| Formula | Symmetry | System | Method | Remark | Result |
|---|---|---|---|---|---|
| monoclinic CaMo2O5 | P21/m | - | r2SCAN | - | lowest optical phonon at the zone centre (negative if imaginary) -148.3 cm⁻¹ |
| cubic Ca2ScNbO6 | Fm-3m | - | r2SCAN | - | formation energy -3.28 eV per atom |
| hexagonal AlB2N3 | P63mc | -1.5% biaxial strain in the (0001) plane | PET-OMat-S (machine-learned potential) | - | energy relative to the unstrained cell 7.440 meV/atom; mean in-plane stress, positive in tension -10.93 GPa |
| tetragonal ZrCuGe2 | P4/nmm | - | r2SCAN | - | density of states within about 0.2 eV of the Fermi level 0.392 states/eV per atom |
| monoclinic Cd4Hg2S3TeSe2 | Cm | - | PBEsol | - | bulk modulus 53 GPa |
| cubic calcium ferrate(IV) | Pm-3m | on the lattice of SrFeO3 | HSE12 | - | lowest optical phonon at the zone centre (negative if imaginary) 54.82 cm⁻¹ |
| ZrPt2S5Se | P3m1 | on the lattice of TiPt2S5Se | rVV10 | - | lowest optical phonon at the zone centre (negative if imaginary) 31.49 cm⁻¹ |
| tetragonal ordered In0.8Al0.2P | I-4 | - | PBEsol | - | formation energy -0.28 eV per atom |
| tetragonal Cd3Pt4Ga | I4/mmm | - | r2SCAN | - | density 14.99 g/cm³; mean distance to the nearest neighbour 2.779 Å; lattice constant a 4.169 Å; lattice constant c 15.14 Å; mean distance from the Ga site to its 12 nearest neighbours 2.814 Å |
| rhombohedral BaSrAsBr | R3m | - | PBEsol | - | shear modulus (Hill average) 13.25 GPa; Young's modulus (Hill average) 34.25 GPa; elastic constant C11 50.67 GPa; elastic constant C12 19.77 GPa; elastic constant C13 13.83 GPa |
| MgCuO2 | P4/mmm | - | OFR2 | - | density of states within about 0.2 eV of the Fermi level 0.173 states/eV per atom; mean Fermi velocity 6.577 10⁵ m/s |
| orthorhombic ordered Ba0.25Sr0.75Te | Cmmm | - | HSE06 | - | computed band gap 2.42 eV |
| tetragonal MoPt2Al | P4/mmm | - | SCAN | doubtful: it includes the strain energy of another functional's geometry | formation energy -0.77 eV per atom |
| cubic VCu3 | Pm-3m | - | rSCAN | - | density of states within about 0.2 eV of the Fermi level 0.519 states/eV per atom; mean Fermi velocity 4.117 10⁵ m/s; spin polarisation near the Fermi level -8.47 %; largest spin moment on one atom 2.352 μB |
| cubic MgAuAgIn | F-43m | - | r2SCAN | - | density of states within about 0.2 eV of the Fermi level 0.218 states/eV per atom; mean Fermi velocity 13.81 10⁵ m/s; Drude plasma energy (mean over directions) 7.722 eV; resistivity times mean free path, ρλ (mean over directions) 11.73 10⁻¹⁶ Ω m² |
| cubic TaMnIrAl | F-43m | -0.75% uniaxial strain along [111] | optPBE-vdW | - | volume 14.3 Å³ per atom |
| Ca2Mg2PAsI2 | P2/m | - | HISS+SOC | - | volume 28.1 Å³ per atom |
| Cd2HgZnTe4 | Amm2 | - | HSE06 | - | computed band gap 1.10 eV |
| cubic GaSc2Au | Fm-3m | - | r2SCAN-L | - | density of states within about 0.2 eV of the Fermi level 0.730 states/eV per atom |
| B2 ScAg | Pm-3m | - | PBEsol | - | density of states within about 0.4 eV of the Fermi level 1.008 states/eV per atom; shear modulus (Hill average) 33.84 GPa; Young's modulus (Hill average) 90.42 GPa; elastic constant C11 118.2 GPa; elastic constant C12 78.68 GPa; elastic constant C44 48.54 GPa |
| tetragonal Sr3Ca2Bi2O2 | P-4m2 | - | MS2 | doubtful: it includes the strain energy of another functional's geometry | energy of mixing from Sr5Bi2O2 and Ca5Bi2O2 in the P4/mmm structure 30.16 meV/atom |
| cubic ordered Zr0.5Ti0.5Zn2 | F-43m | - | LDA | - | density of states within about 0.2 eV of the Fermi level 0.907 states/eV per atom; spin polarisation near the Fermi level -33.36 %; largest spin moment on one atom 0.718 μB |
| rhombohedral TaSe2H | R3m | on the lattice of TaS2H | rVV10 | - | lowest optical phonon at the zone centre (negative if imaginary) 158.2 cm⁻¹ |
| trigonal Ta5W4 | P-3m1 | - | PET-MAD-S 1.6 (machine-learned potential) | - | volume 17.0 Å³ per atom |